Mg2PN3 (Cmc21), temperature: 300, grain: 20 / GGA-PBEsol / lattice thermal conductivity in its best direction at 300 K by the Boltzmann equation in PBEsol: 29.59 W/(m K) / mean lattice thermal conductivity with one isotope of each element at 300 K by the Boltzmann equation in PBEsol: 26.21 W/(m K) / share of the heat-carrying phonons' scattering that is by four-phonon collisions at 300 K by the Boltzmann equation in PBEsol: 5.4 % / free path beyond which half of the heat is carried at 300 K by the Boltzmann equation in PBEsol: 96.9 nm / lattice thermal conductivity along a at 300 K by the Boltzmann equation in PBEsol: 20.86 W/(m K) / lattice thermal conductivity along b at 300 K by the Boltzmann equation in PBEsol: 26.36 W/(m K)
ThW2O8 (C2/c), temperature: 300 / GGA-PBEsol / lattice thermal conductivity in its best direction at 300 K by the Boltzmann equation in PBEsol: 1.08 W/(m K) / mean lattice thermal conductivity with one isotope of each element at 300 K by the Boltzmann equation in PBEsol: 0.90 W/(m K) / share of the heat-carrying phonons' scattering that is by four-phonon collisions at 300 K by the Boltzmann equation in PBEsol: 39.8 % / free path beyond which half of the heat is carried at 300 K by the Boltzmann equation in PBEsol: 1.6 nm / lattice thermal conductivity along a at 300 K by the Boltzmann equation in PBEsol: 0.92 W/(m K) / lattice thermal conductivity along b at 300 K by the Boltzmann equation in PBEsol: 0.77 W/(m K)
BeSiSb2 (I-42d), temperature: 300 / GGA-PBEsol / lattice thermal conductivity in its best direction at 300 K by the Boltzmann equation in PBEsol: 68.76 W/(m K) / mean lattice thermal conductivity with one isotope of each element at 300 K by the Boltzmann equation in PBEsol: 74.34 W/(m K) / share of the heat-carrying phonons' scattering that is by four-phonon collisions at 300 K by the Boltzmann equation in PBEsol: 20.5 % / free path beyond which half of the heat is carried at 300 K by the Boltzmann equation in PBEsol: 363.9 nm / lattice thermal conductivity along a at 300 K by the Boltzmann equation in PBEsol: 68.76 W/(m K) / lattice thermal conductivity along b at 300 K by the Boltzmann equation in PBEsol: 68.76 W/(m K)
Fe2TiO5 (Cmcm), temperature: 300, grain: 50 / GGA-PBEsol (remark: without scattering by spins) / lattice thermal conductivity in its best direction at 300 K by the Boltzmann equation in PBEsol: 7.09 W/(m K) / mean lattice thermal conductivity with one isotope of each element at 300 K by the Boltzmann equation in PBEsol: 6.27 W/(m K) / lattice thermal conductivity along a at 300 K by the Boltzmann equation in PBEsol: 6.10 W/(m K) / lattice thermal conductivity along b at 300 K by the Boltzmann equation in PBEsol: 5.59 W/(m K) / lattice thermal conductivity along c at 300 K by the Boltzmann equation in PBEsol: 7.09 W/(m K)
SrCu2O2 (I41/amd), temperature: 300 / GGA-PBEsol / lattice thermal conductivity in its best direction at 300 K by the Boltzmann equation in PBEsol: 2.25 W/(m K) / mean lattice thermal conductivity with one isotope of each element at 300 K by the Boltzmann equation in PBEsol: 2.02 W/(m K) / share of the heat-carrying phonons' scattering that is by four-phonon collisions at 300 K by the Boltzmann equation in PBEsol: 23.4 % / free path beyond which half of the heat is carried at 300 K by the Boltzmann equation in PBEsol: 7.1 nm / lattice thermal conductivity along a at 300 K by the Boltzmann equation in PBEsol: 1.89 W/(m K) / lattice thermal conductivity along b at 300 K by the Boltzmann equation in PBEsol: 1.89 W/(m K)
chalcopyrite CuGaTe2 (I-42d), temperature: 300 / GGA-PBEsol / lattice thermal conductivity in its best direction at 300 K by the Boltzmann equation in PBEsol: 12.93 W/(m K) / mean lattice thermal conductivity with one isotope of each element at 300 K by the Boltzmann equation in PBEsol: 13.21 W/(m K) / share of the heat-carrying phonons' scattering that is by four-phonon collisions at 300 K by the Boltzmann equation in PBEsol: 17.2 % / free path beyond which half of the heat is carried at 300 K by the Boltzmann equation in PBEsol: 186.3 nm / lattice thermal conductivity along a at 300 K by the Boltzmann equation in PBEsol: 12.93 W/(m K) / lattice thermal conductivity along b at 300 K by the Boltzmann equation in PBEsol: 12.93 W/(m K) [measured: thermal conductivity = 0.064 W/(cm K), or 6.4 W/(m K) (chalcopyrite)]
BeCdSn2P4 (I-4), temperature: 300 / GGA-PBEsol / lattice thermal conductivity in its best direction at 300 K by the Boltzmann equation in PBEsol: 18.81 W/(m K) / mean lattice thermal conductivity with one isotope of each element at 300 K by the Boltzmann equation in PBEsol: 19.11 W/(m K) / share of the heat-carrying phonons' scattering that is by four-phonon collisions at 300 K by the Boltzmann equation in PBEsol: 9.6 % / free path beyond which half of the heat is carried at 300 K by the Boltzmann equation in PBEsol: 420.4 nm / lattice thermal conductivity along a at 300 K by the Boltzmann equation in PBEsol: 18.81 W/(m K) / lattice thermal conductivity along b at 300 K by the Boltzmann equation in PBEsol: 18.81 W/(m K)
silver aluminum telluride (I-42d, #122), temperature: 300, grain: 20 / GGA-PBEsol / lattice thermal conductivity in its best direction at 300 K by the Boltzmann equation in PBEsol: 2.19 W/(m K) / mean lattice thermal conductivity with one isotope of each element at 300 K by the Boltzmann equation in PBEsol: 2.15 W/(m K) / share of the heat-carrying phonons' scattering that is by four-phonon collisions at 300 K by the Boltzmann equation in PBEsol: 26.2 % / free path beyond which half of the heat is carried at 300 K by the Boltzmann equation in PBEsol: 88.4 nm / lattice thermal conductivity along a at 300 K by the Boltzmann equation in PBEsol: 2.19 W/(m K) / lattice thermal conductivity along b at 300 K by the Boltzmann equation in PBEsol: 2.19 W/(m K)
half-Heusler titanium nickel tin, temperature: 300, grain: 20 / GGA-PBEsol / lattice thermal conductivity in its best direction at 300 K by the Boltzmann equation in PBEsol: 17.34 W/(m K) / mean lattice thermal conductivity with one isotope of each element at 300 K by the Boltzmann equation in PBEsol: 18.25 W/(m K) / share of the heat-carrying phonons' scattering that is by four-phonon collisions at 300 K by the Boltzmann equation in PBEsol: 4.0 % / free path beyond which half of the heat is carried at 300 K by the Boltzmann equation in PBEsol: 96.7 nm / lattice thermal conductivity along a at 300 K by the Boltzmann equation in PBEsol: 17.34 W/(m K) / lattice thermal conductivity along b at 300 K by the Boltzmann equation in PBEsol: 17.34 W/(m K) [measured: thermal conductivity = 7 W/(m K) (half-Heusler, 298 K, cast, total)]
HgZnTe2 (I-42d), temperature: 300 / GGA-PBEsol / lattice thermal conductivity in its best direction at 300 K by the Boltzmann equation in PBEsol: 1.73 W/(m K) / mean lattice thermal conductivity with one isotope of each element at 300 K by the Boltzmann equation in PBEsol: 1.63 W/(m K) / share of the heat-carrying phonons' scattering that is by four-phonon collisions at 300 K by the Boltzmann equation in PBEsol: 29.7 % / free path beyond which half of the heat is carried at 300 K by the Boltzmann equation in PBEsol: 92.5 nm / lattice thermal conductivity along a at 300 K by the Boltzmann equation in PBEsol: 1.57 W/(m K) / lattice thermal conductivity along b at 300 K by the Boltzmann equation in PBEsol: 1.57 W/(m K)
Zn2TeSe (R3m, #160), temperature: 300 / GGA-PBEsol / lattice thermal conductivity in its best direction at 300 K by the Boltzmann equation in PBEsol: 11.28 W/(m K) / mean lattice thermal conductivity with one isotope of each element at 300 K by the Boltzmann equation in PBEsol: 11.45 W/(m K) / share of the heat-carrying phonons' scattering that is by four-phonon collisions at 300 K by the Boltzmann equation in PBEsol: 18.7 % / free path beyond which half of the heat is carried at 300 K by the Boltzmann equation in PBEsol: 106.7 nm / lattice thermal conductivity along a at 300 K by the Boltzmann equation in PBEsol: 11.28 W/(m K) / lattice thermal conductivity along b at 300 K by the Boltzmann equation in PBEsol: 11.28 W/(m K)
Mg3NiO4 (Pm-3m), temperature: 300, grain: 20 / GGA-PBEsol (remark: without scattering by spins) / lattice thermal conductivity in its best direction at 300 K by the Boltzmann equation in PBEsol: 33.75 W/(m K) / mean lattice thermal conductivity with one isotope of each element at 300 K by the Boltzmann equation in PBEsol: 35.79 W/(m K) / lattice thermal conductivity along a at 300 K by the Boltzmann equation in PBEsol: 33.75 W/(m K) / lattice thermal conductivity along b at 300 K by the Boltzmann equation in PBEsol: 33.75 W/(m K) / lattice thermal conductivity along c at 300 K by the Boltzmann equation in PBEsol: 33.75 W/(m K)
TiGeO4 (Cmmm, #65), temperature: 300, grain: 20 / GGA-PBEsol / lattice thermal conductivity in its best direction at 300 K by the Boltzmann equation in PBEsol: 24.64 W/(m K) / mean lattice thermal conductivity with one isotope of each element at 300 K by the Boltzmann equation in PBEsol: 16.97 W/(m K) / share of the heat-carrying phonons' scattering that is by four-phonon collisions at 300 K by the Boltzmann equation in PBEsol: 7.3 % / free path beyond which half of the heat is carried at 300 K by the Boltzmann equation in PBEsol: 20.4 nm / lattice thermal conductivity along a at 300 K by the Boltzmann equation in PBEsol: 10.82 W/(m K) / lattice thermal conductivity along b at 300 K by the Boltzmann equation in PBEsol: 14.70 W/(m K)
spinel zinc cobaltite, temperature: 300 / GGA-PBEsol / lattice thermal conductivity in its best direction at 300 K by the Boltzmann equation in PBEsol: 49.94 W/(m K) / mean lattice thermal conductivity with one isotope of each element at 300 K by the Boltzmann equation in PBEsol: 51.77 W/(m K) / share of the heat-carrying phonons' scattering that is by four-phonon collisions at 300 K by the Boltzmann equation in PBEsol: 4.5 % / free path beyond which half of the heat is carried at 300 K by the Boltzmann equation in PBEsol: 177.1 nm / lattice thermal conductivity along a at 300 K by the Boltzmann equation in PBEsol: 49.94 W/(m K) / lattice thermal conductivity along b at 300 K by the Boltzmann equation in PBEsol: 49.94 W/(m K)
chalcopyrite copper aluminum disulfide, temperature: 300 / GGA-PBEsol / lattice thermal conductivity in its best direction at 300 K by the Boltzmann equation in PBEsol: 8.44 W/(m K) / mean lattice thermal conductivity with one isotope of each element at 300 K by the Boltzmann equation in PBEsol: 8.19 W/(m K) / share of the heat-carrying phonons' scattering that is by four-phonon collisions at 300 K by the Boltzmann equation in PBEsol: 14.2 % / free path beyond which half of the heat is carried at 300 K by the Boltzmann equation in PBEsol: 288.2 nm / lattice thermal conductivity along a at 300 K by the Boltzmann equation in PBEsol: 8.02 W/(m K) / lattice thermal conductivity along b at 300 K by the Boltzmann equation in PBEsol: 8.02 W/(m K)
rock salt lead selenide, temperature: 300 / GGA-PBEsol / lattice thermal conductivity in its best direction at 300 K by the Boltzmann equation in PBEsol: 1.90 W/(m K) / mean lattice thermal conductivity with one isotope of each element at 300 K by the Boltzmann equation in PBEsol: 1.91 W/(m K) / share of the heat-carrying phonons' scattering that is by four-phonon collisions at 300 K by the Boltzmann equation in PBEsol: 15.9 % / free path beyond which half of the heat is carried at 300 K by the Boltzmann equation in PBEsol: 5.3 nm / lattice thermal conductivity along a at 300 K by the Boltzmann equation in PBEsol: 1.90 W/(m K) / lattice thermal conductivity along b at 300 K by the Boltzmann equation in PBEsol: 1.90 W/(m K) [measured: thermal conductivity = 0.017 W/(cm K) (298 K, lattice part)]
Sm2SiO4Se (Pbcm), temperature: 300 / GGA-PBEsol / lattice thermal conductivity in its best direction at 300 K by the Boltzmann equation in PBEsol: 3.28 W/(m K) / mean lattice thermal conductivity with one isotope of each element at 300 K by the Boltzmann equation in PBEsol: 2.62 W/(m K) / share of the heat-carrying phonons' scattering that is by four-phonon collisions at 300 K by the Boltzmann equation in PBEsol: 5.3 % / free path beyond which half of the heat is carried at 300 K by the Boltzmann equation in PBEsol: 13.3 nm / lattice thermal conductivity along a at 300 K by the Boltzmann equation in PBEsol: 2.30 W/(m K) / lattice thermal conductivity along b at 300 K by the Boltzmann equation in PBEsol: 3.28 W/(m K)
Zn3Te2Se (Cc), temperature: 300 / GGA-PBEsol / lattice thermal conductivity in its best direction at 300 K by the Boltzmann equation in PBEsol: 10.23 W/(m K) / mean lattice thermal conductivity with one isotope of each element at 300 K by the Boltzmann equation in PBEsol: 10.13 W/(m K) / share of the heat-carrying phonons' scattering that is by four-phonon collisions at 300 K by the Boltzmann equation in PBEsol: 15.6 % / free path beyond which half of the heat is carried at 300 K by the Boltzmann equation in PBEsol: 147.1 nm / lattice thermal conductivity along a at 300 K by the Boltzmann equation in PBEsol: 10.19 W/(m K) / lattice thermal conductivity along b at 300 K by the Boltzmann equation in PBEsol: 9.22 W/(m K)